First-principles data

r2SCAN on HSE06 geometries run on monoclinic HfO2, La(Hf)-Sc(Hf), charge -1, spin 1/2, about C1 symmetry, nucleus: O with 1 O at 2.11 Å, 3 Hf at 2.16 to 2.18 Å and 1 Sc at 2.63 Å, 2.11 Å from the atom with the most spin (remark: this charge is never the stable one) finished: ¹⁷O CQ = -6.34 MHz, Voronoi spin population of the atom = 0.440 electrons
PBEsol on HSE06 geometries run on monoclinic ZrO2 (P21/c), Hf(Zr)-O(i), charge +1, spin 1/2, about C1 symmetry, nucleus: O with 1 O at 1.37 Å, 2 Zr at 2.19 to 2.58 Å and 1 Hf at 2.81 Å, part of the defect and with the most spin (remark: this charge is never the stable one; the sign means little, as η is near 1) finished: ¹⁷O CQ = 12.4 MHz
r2SCAN on HSE06 geometries run on α-Al2O3 (R-3c), Mg on Al's site next to N on O's site, charge +3, spin 1/2, about C1 symmetry, nucleus: O with 3 Al at 1.83 to 1.90 Å and 1 Mg at 1.89 Å, 2.68 Å from the atom with the most spin finished: ¹⁷O CQ = -2.20 MHz, Voronoi spin population of the atom = 0.012 electrons
r2SCAN on HSE06 geometries run on zircon-type HfSiO4, La(Hf), charge 0, spin 1/2, about C1 symmetry, nucleus: O with 1 Si at 1.66 Å and 2 Hf at 2.18 to 2.29 Å, 2.25 Å from the atom with the most spin (remark: the defect's images may have set the spin's place) finished: ¹⁷O CQ = 3.75 MHz, Voronoi spin population of the atom = 0.321 electrons
r2SCAN on HSE06 geometries run on rock-salt MgO, Ga(Mg)-Sc(Mg), charge -1, spin 1/2, about C2v symmetry, nucleus: O with 5 Mg at 2.07 to 2.12 Å and 1 Sc at 2.32 Å, 2.32 Å from the atom with the most spin, mean of 2 alike finished: ¹⁷O CQ = 0.36 MHz, Voronoi spin population of the atom = 0.009 electrons